Calculated properties

Crystal; Symmetry; Theory; Remark; E_f [eV per atom]
AgCoCu3; R3m, rhombohedral; MACE-MPA-0 (machine-learned potential); -; 0.19
Br4In2NaRb; P2/m, monoclinic; HSE06; -; -1.26
Al3Ca3In2Zn; P-62m, hexagonal; r2SCAN+D3(BJ); doubtful: it includes the strain energy of another functional's geometry; -0.37
AgCl6IrRb2; P-3m1, trigonal; HSE06; -; -1.27
C3CdN6Zn2; C2/m, monoclinic; MS-B86bl; -; 0.18
Ga4Te3Se; P3m1; rVV10; -; -0.37
Hf2NSe; R3m, rhombohedral; PBEsol; -; -1.43
Ti4RhPd; P4/mmm; HSE06; -; -0.64
Ba4BiCl5; Immm, orthorhombic; LDA; doubtful: it includes the strain energy of another functional's geometry; -2.26
Ga2Li2S3Se; C2, monoclinic; PBEsol; -; -1.01
PtZnZr; P-62m, hexagonal; rSCAN; doubtful: it includes the strain energy of another functional's geometry; -0.90
NaPSSe2; Immm, orthorhombic; r2SCAN+SOC; -; -0.52
MgTiRhGa; F-43m; PBEsol; -; -0.53
Cu2Ga3La; P6/mmm, hexagonal; PBEsol; -; -0.46
NiV; P4/mmm, tetragonal; LDA; -; -0.22
In5N4; R-3m, rhombohedral; vdW-DF3-opt1; -; 0.12